Calculated properties

rocksalt sodium bromide(110) surface, slab thickness = 12.6 Å by PBE (remark: doubtful: it includes the strain energy of another functional's geometry) → surface energy σ 0.2 J/m² [measured: NaBr (Fm-3m): surface energy 0.178 J/m² ((001) face, extrapolated to 0 K, cleavage or contact angle)]
NiAs-type vanadium phosphide(101̄0) surface, slab thickness = 5.4 Å by PBEsol → surface energy σ 1.9 J/m²